polar orthorhombic ZrO₂ with Ti substituting for 12.5% of the cations, zero external stress, one special quasi-random Zr₂₈Ti₄O₆₄ cell, domain-wall-free switching with interchange of the spacer and polar layers by r2SCAN+rVV10 → mean anion displacement relative to the cations 0.527 Å, effective charge of an anion over its travel -1.97 e
fluorine-on-oxygen substitutional defect in amorphous indium-gallium-zinc oxide (In:Ga:Zn molar ratio of 2:3:1), charge +1, as a fluoride ion, with F bonded to Ga at 1.95 Å, Ga at 2.24 Å, In at 2.40 Å, In at 2.47 Å by r2SCAN (remark: a learned potential made the glass) → highest harmonic vibrational frequency of the defect atoms (host fixed) 405 cm^-1, Bader charge on that F atom -0.80 e
intermediate of the gas-phase ligand exchange Co(acac)2 + BH3 → CoH(acac) + BH2OC(CH3)(CHC(CH3)(O)), quartet, with both the old and the new bonds; acac: acetylacetonate by ωB97X-D3(BJ) → entropy relative to the separated reactants at 298 K and 1 bar -129.6 J/(mol K), r_Co–B (extra reactant–reactant bond) 2.48 Å, order of the additional cobalt-boron bond between the two reacting species from Mayer analysis 0.20, Hirshfeld charge of the first reactant fragment 0.26 e, summed atomic spin populations Σρ_spin of the reactant 1 fragment 2.93
amorphous gallium zinc oxide with an atomic Ga:Zn ratio of 1:1, Ga atom (bonded to 4 O; 3.08 Å from the defect) at interstitial H (charge +1; as a hydroxyl; nearest metals Ga at 2.4 Å, Ga at 2.6 Å, Zn at 2.6 Å, Zn at 2.6 Å and Zn at 2.6 Å) by HSE06 on r2SCAN geometries (remark: such values missed their lab check; a learned potential made the glass; includes a lasting rearrangement of the glass) → ⁷¹Ga quadrupolar coupling constant C_Q 10.4 MHz
Si(001)-(2×1):Br surface, apart from the reacting sites, reaction Si2H6(g) → Si2H5* + H* (dissociative adsorption) at the two atoms of one dimer (bare Si and bare Si), 2.36 nm² supercell by HSE06-D3(BJ)//r2SCAN+rVV10 (remark: not checked against measurements) → E_ads before reaction (negative = bound) -0.79 eV, energy of the product relative to the separated reactants -2.58 eV
pair of neutral Li and Cr atoms in vacuum, lowest electronic state found, positive when Cr carries the partial positive charge by scalar-relativistic r2SCAN → dipole moment function μ(R) at R = 2.2 Å -1.68 D
AlN (P63mc), Be on Al's site at the inversion domain boundary of the type IDB* on (10-10), charge -1 by PBEsol on r2SCAN geometries (remark: not checked against measurements) → segregation energy at the site closest to the fault plane (negative = bound) -0.143 eV
gas-phase unimolecular decomposition of the IrF₃Cl cation to IrF₂Cl + F⁺ by ωB97M-V//ωB97X-D3(BJ) (remark: not checked against measurements; a ground state's spin is unsure) → ΔE_diss(0 K) 9.35 eV
gaseous VI2, name: vanadium diiodide by CCSD(T)//ωB97X-D3(BJ) (remark: not checked against measurements; an electronic state is unsure; probably a little low, as the bonds to iodine come out too short) → EA_v 1.74 eV
epitaxial Pt strained to the in-plane lattice of Ir(100) by rev-vdW-DF2 (remark: the same calculation in r2SCAN+rVV10 missed its lab check on wetting) → formation energy per atom of monolayer 1 relative to the unstrained bulk metal (negative = wetting) -0.50 eV, layer-resolved formation energy per atom, ML 2, relative to unstrained bulk metal 0.03 eV, layer-resolved formation energy per atom, ML 3, relative to unstrained bulk metal 0.07 eV, change in surface energy on adding the first monolayer, relative to the bulk metal -1.09 J m-2, E_buried − E_overlayer per film atom, for the first monolayer under the top substrate layer 0.79 eV
gas-phase ion-pair formation e⁻ + SiMe2(NHtBu) → SiMe(NHtBu)⁺ + CH3⁻ + e⁻ by r2SCAN-D4//ωB97X-D3(BJ) (remark: not checked against measurements) → 0 K thermochemical limit for the reaction 9.42 eV
ion-pair process e⁻ + Rh(CO)(NO) → [Rh(NO)]⁻ + [CO]⁺ + e⁻ (gas phase) by B2GP-PLYP-D3(BJ)//ωB97X-D3(BJ) (remark: not checked against measurements; spin-contaminated) → 0 K thermochemical limit for the reaction 15.44 eV
CH3NCH2 adsorbed on Sc/Si-terminated ScSi(010) (axes c < a < b) by detailed balance with unit sticking on optB88-vdW//rev-vdW-DF2 (remark: the same calculation in rev-vdW-DF2 missed its lab check on binding energies; the program warned about an electronic state) → log10 of the thermal desorption rate constant k_des in s⁻¹ at 200 °C -2.3, log10 of the thermal desorption rate constant k_des in s⁻¹ at 300 °C 1.0, log10 of the thermal desorption rate constant k_des in s⁻¹ at 400 °C 3.3
interstitial hydrogen in amorphous In₂O₃, N = 180 atoms, sample 2 by HSE06 (relaxed in HSE06) (remark: a learned potential made the glass; not checked against measurements; the RPA puts such levels lower in energy) → conduction band minimum minus the (+1/-1) transition level from the lowest formation energy over sites in each charge state (only the hydride included for -1) -1.43 eV, trap depth below E_C of the (+1/-1) level, with the energetically preferred site taken for each charge -1.17 eV
the reaction CNH* → CN* + H* on Si-terminated TiSi(210) (axes b < c < a) by RPBE//rev-vdW-DF2 → activation barrier relative to the adsorbed reactant 0.93 eV
gaseous MoOFCl, name: chlorofluorooxomolybdenum by ωB97M-V without VV10//ωB97X-D3(BJ) (remark: not checked against measurements) → isotropic static electronic polarizability 7.98 Å³